Computed values

Compound	Space group	Case	Method	Remark	Result
a-InGaZnO4 (low density, 5.53 g/cc)	-	Zn atom (with a share of the trapped electrons; neighbours O at 1.98, 2.20 and 2.23 Å; nearest metal Ga at 2.42 Å; 1.77 Å from the defect) at an O vacancy (charge 0; the missing O was bonded to 1 Ga and 2 Zn; nearest metals Ga at 1.4 Å, Zn at 1.8 Å, Ga at 2.9 Å, Zn at 3.1 Å and Ga at 3.8 Å)	HSE06 ΔSCF on r²SCAN geometries	not checked against measurements; a learned potential made the glass	EB(Zn 2p) − ⟨EB(Zn 2p, defect-free film)⟩ 0.04 eV
rutile TiO2 with 5.2 substitutions per nm² (2 Cl for one O) on its originally clean (110) facet	-	reaction O(surface) + Cl2(g) → 2 Cl(surface) + 1/2 O2(g), surface unit cell of 1.15 nm²	HSE06//r²SCAN+rVV10	not checked against measurements; a rebuilt layer, which a real surface needn't reach; sensitive to the slab's thickness	mean ΔE_rxn from zero up to this coverage 0.30 eV
CoPdP	P4/nmm, no. 129	r²SCAN geometry	HSE06	-	ballistic-limit conductance per cross-sectional area, current crossing the (001) plane 0.216 ×10¹⁵ S/m²; ballistic-limit conductance per cross-sectional area, current crossing the (100) plane 0.213 ×10¹⁵ S/m²; ballistic-limit conductance per cross-sectional area, current crossing the (110) plane 0.195 ×10¹⁵ S/m²; ballistic-limit conductance per cross-sectional area, current crossing the (101) plane 0.217 ×10¹⁵ S/m²; ballistic-limit conductance per cross-sectional area, current crossing the (111) plane 0.200 ×10¹⁵ S/m²
clean Mo(110)	-	MoCl5 adsorbed on a full inhibitor layer of pinacolborane (bound by HBpin → BC6H12O2* + ½ H2; 2.6 per nm²), 1.54 nm² surface unit cell	transition-state theory on optB88-vdW//r²SCAN+rVV10	not checked against measurements; each molecule is taken to wait as the bound ion; the adsorbed precursor is ionized, so this holds only at about one per cell; with estimated vibrations	Arrhenius activation energy of molecular desorption at 400 °C 1.90 eV; base-10 logarithm of the rate constant for desorption of the intact molecule in s⁻¹ at 250 °C -1.5; base-10 logarithm of the rate constant for desorption of the intact molecule in s⁻¹ at 400 °C 2.6; base-10 logarithm of the rate constant for desorption of the intact molecule in s⁻¹ at 550 °C 5.2
H/Ge(100)-(2×1) at 1 ML coverage (one H on each dimerized Ge)	-	band of the antisymmetric Mo-O stretch of O bonded to Mo (one mode per cell) at the reacting site after the step Ge-H* + MoO2Cl2 → Ge-MoO2Cl* + HCl, 1.3 nm² supercell	r²SCAN+rVV10	the product may have lower forms	ν̃_harm 970 cm-1; harmonic frequency with H replaced by D 970 cm-1
unimolecular decomposition of TiCl3I(g) to TiCl3(g) and I(g)	-	-	B2GP-PLYP-D3(BJ)//ωB97X-D3(BJ)	not checked against measurements	bond dissociation energy (BDE) at 0 K 2.71 eV
CHCO* on Ru(0001)	-	-	rev-vdW-DF2	this method missed its lab check	ΔE_form with CH4, H2O and H2 gases as the energy reference 2.04 eV
the reaction Ir(cyclo[C(CHCH3)CHCHCHCH])* → Ir* + cyclo[C(CHCH3)CHCHCHCH]* on Ir(111) precovered with 5.8 O per nm²	-	1.03 nm² cell	r²SCAN+rVV10//rev-vdW-DF2	the same calculation in rev-vdW-DF2 missed its lab check on clean surfaces' barriers; the path may rise further; only an estimate, as no saddle converged	forward barrier Ea,fwd, referenced to the adsorbed reactant 1.50 eV; reverse barrier height, Eb,rev, from products at infinite separation on the surface 1.82 eV
the reaction RhCl(PF3)2* + H* → Rh(PF3)2* + HCl* on Al/Rh-terminated RhAl(110)	-	-	optB88-vdW//rev-vdW-DF2	this method puts whole depositions too far uphill	reaction energy with each species adsorbed separately 0.59 eV
H at an interstitial site in amorphous In-Ga-Zn oxide (In:Ga:Zn = 1:1:2 at. ratio)	-	162-atom model no. 8	DD-PBE0	a learned potential made the glass; not checked against measurements	Ec − E(+1/-1) between the ground-state sites of the two charge states (q = -1: hydride only) -0.32 eV; depth of the thermodynamic transition level ε(+1/-1) below the CBM, using the most stable site for each charge 0.06 eV
bimolecular gas-phase abstraction step H + NbBr5 → NbBr4 + HBr	-	-	ωB97M-V//ωB97X-D3(BJ)	-	Eckart tunnelling correction κ for the highest-energy TS at 100 °C 1.3; Eckart tunnelling correction κ for the highest-energy TS at 200 °C 1.2; Eckart tunnelling correction κ for the highest-energy TS at 300 °C 1.1; Eckart tunnelling correction κ for the highest-energy TS at 400 °C 1.1
Si(100)-(2×1), with one H on each dimer atom	-	reaction Si-H* + Hf(NMe2)4 → Si-NMe2* + HfH(NMe2)3 (Hf(NMe2)4 = tetrakis(dimethylamido)hafnium) at a full inhibitor layer of butylphosphonic acid (bound by BuPO3H2 + H* → PC4H10O3* + H2; 5.1 per nm²), less one molecule per cell,, 1.18 nm² cell	r²SCAN+rVV10	not checked against measurements; a structure isn't fully relaxed; a surface atom is drawn up, over an unknown barrier; from a constrained structure, not a true saddle; other bonds change too	ETS relative to the separated reactants 3.82 eV; transition-state energy relative to the adsorbed state 4.50 eV
the product complex of the gas-phase ligand exchange NbI5 + AlCl3 → NbClI4 + AlCl2I	-	singlet	ωB97M-V//ωB97X-D3(BJ)	not checked against measurements	H(298 K) − ΣH(free reactants, 298 K) -92.2 kJ/mol
In-doped anatase TiO2 with 2 In substituting for Ti and 1 oxygen vacancy per 8 formula units	-	lowest-energy config. found, stress = 0, SG P1, ideal anatase axes, a ≤ b, single domain, const. strain, T = 0 K	LDA	the same calculation in r2SCAN+rVV10 missed its lab check; the anatase cell is probably only metastable; the anatase cell is partly reconstructed	lowest principal static k-value 14.2; median eigenvalue of the static permittivity tensor εs 18.0; largest principal static dielectric constant 25.0
gaseous SeF2	-	name: selenium difluoride	binary-encounter-Bethe (BEB) theory on Hartree-Fock orbitals with an ωB97M-V threshold	not checked against measurements	peak total electron-impact ionisation cross-section 5.27 Å²; energy of the electron-impact ionisation cross-section maximum 94 eV
an O vacancy with added F near the interface of amorphous SiO2 on amorphous InGaZnO4	-	6.4 Å into the amorphous InGaZnO4 from interface 1	r2SCAN	one site in one model; a nearby site is lower; a lower state of another sort isn't counted; a lower structure may be missing; not checked against measurements	F binding energy relative to interstitial F 5.1 Å into a-InGaZnO4, positive if bound, EF at the VBM of a-InGaZnO4 1.05 eV; fluorine binding energy with respect to interstitial F 5.1 Å into amorphous InGaZnO4 (positive = bound), Fermi level in the middle of the amorphous InGaZnO4 band gap 2.08 eV; binding energy (positive if bound) relative to interstitial F 5.1 Å into the amorphous InGaZnO4, Fermi level at the CBM of amorphous InGaZnO4 2.08 eV
amorphous indium gallium zinc oxide with an atomic ratio of In:Ga:Zn = 1:3:2	-	O atom (neighbours Ga at 1.93 Å (which has 4 O), Zn at 1.99 Å (4 O), Zn at 2.01 Å (4 O), In at 2.32 Å (5 O)), pristine structure from quench run 1, 1 eV line broadening, absolute energy scale set by the measured peak of ZnO	r²SCAN with half a core hole	such values missed their lab check; a learned potential made the glass	O K-edge absorption threshold (taken at a cross-section of 0.25 Mb) 532.26 eV; O K-edge XAS centroid (528–548 eV) 538.65 eV; O K-edge NEXAFS peak position (1st of 3) 535.3 eV; absorption peak position E_peak at the O K edge (peak 2 of 3) 540.2 eV; photon energy at the 3rd of 3 O K-edge absorption maxima 545.5 eV
gas-phase dissociation c-C4F8⁻ → c-C4F7 + F⁻	-	parent molecule: octafluorocyclobutane	ωB97M-V//ωB97X-D3(BJ)	not checked against measurements	energy of dissociation at 0 K 2.23 eV
monoclinic Ga2O3	-	Cl substituting for O, O site, CN = 3, incl. 2 Ga_oct, q = +1, N_def = 1×10^20 cm^-3, free-carrier scattering omitted	r²SCAN + T-matrix and Boltzmann transport	this method missed its lab check on dopants that give free carriers; the defect's scattering is probably a little low; the longest shear waves are probably too slow	mean defect-induced phonon scattering rate at 1 THz 0.15 ns⁻¹
amorphous indium gallium zinc oxide with an atomic ratio of In:Ga:Zn = 5:1:3	-	O atom (bonded to 2 In and 2 Zn at 1.93 to 2.24 Å), undefected host, quenched structure no. 3	r2SCAN	such values missed their lab check; a learned potential made the glass	C_Q(¹⁷O) -2.79 MHz; EFG tensor asymmetry 0.60
S at a subsurface interstitial site of Al(111)	-	S areal density 2.0 nm⁻², energetically preferred site between 2.15 and 4.3 Å deep	rev-vdW-DF2	a host atom moved far off its site	ν_min(S) (lowest of 3 modes, fixed host) 224 cm-1; middle of the three vibrational frequencies of S (host atoms fixed) 226 cm-1; highest of the three S normal-mode frequencies in a rigid host 312 cm-1
gas-phase reaction between GaF3 and SiCl2 yielding the insertion product Ga(SiCl2F)F2	-	-	ωB97X-D3(BJ)	-	bond length r(Ga–F) (reactant 1, reacting bond) 1.73 Å; Mayer bond order (MBO) of the reactive Ga–F bond in the first reactant 1.06; q_Hirshfeld(Ga) in the first reactant 0.83 e
gas-phase reaction BH2(NEt2) → BH2 + NEt2	-	-	a collision-limit estimate on ωB97M(2)//PBE0-D3(BJ)	not checked against measurements	upper bound on log10(k∞/s⁻¹) at 200 °C -41.9; upper bound on log10(k∞/s⁻¹) at 300 °C -31.2; upper bound on log10(k∞/s⁻¹) at 400 °C -23.7
Mo3Si(110) slab containing one Si_Mo antisite defect 2.4 Å from its Si-terminated surface	-	-	rev-vdW-DF2	this method missed its lab check on pure metals	Si_Mo defect formation energy with chemical potentials from solid Si and solid Mo 0.96 eV; energy change on moving the impurity to this site from an equivalent site 4.1 Å below the surface -0.10 eV